DFT results

1. gaseous SnCl4(PMe3)⁻, doublet, anion of: tetrachloro(trimethylphosphine)tin: ωB97X-D3(BJ) E_ZPE 3.255 eV
2. gaseous GeMe3(NMe2)⁺, doublet, cation of: (dimethylamino)trimethylgermane: ωB97X-D3(BJ) E_ZPE 5.229 eV
3. gaseous CF3CH2CF3⁻, doublet, rearranged, anion of: 1,1,1,3,3,3-hexafluoropropane: ωB97X-D3(BJ) (remark: the ion is at best metastable) E_ZPE 1.360 eV
4. gaseous Si(NMe2)2, name: bis(dimethylamido)silicon: ωB97X-D3(BJ) E_ZPE 4.550 eV
5. gaseous (CH2SiH2)2, name: 1,3-disilacyclobutane: ωB97X-D3(BJ) E_ZPE 2.395 eV
6. gaseous cyclohexanone: ωB97X-D3(BJ) E_ZPE 4.149 eV
7. gaseous SnCl2(SMe2)⁺, doublet, cation of: dichloro(dimethyl sulfide)tin: ωB97X-D3(BJ) E_ZPE 2.199 eV
8. gaseous SiH(OEt)⁺, doublet, cation of: ethoxohydridosilicon: ωB97X-D3(BJ) E_ZPE 2.124 eV
9. gaseous MoCp2H, name: bis(cyclopentadienyl)hydridomolybdenum: ωB97X-D3(BJ) E_ZPE 4.851 eV
10. gaseous SnEt2, name: diethyltin: ωB97X-D3(BJ) E_ZPE 3.494 eV
11. gaseous GaMe2(GeH3)⁺, doublet, cation of: (germyl)dimethylgallium: ωB97X-D3(BJ) E_ZPE 2.570 eV
12. gaseous AlH2(OMe)⁻, doublet, anion of: dihydrido(methoxo)aluminium: ωB97X-D3(BJ) E_ZPE 1.444 eV, min. harmonic vib. freq. 85 cm^-1, maximum harmonic wavenumber ν̃_max 2990 cm^-1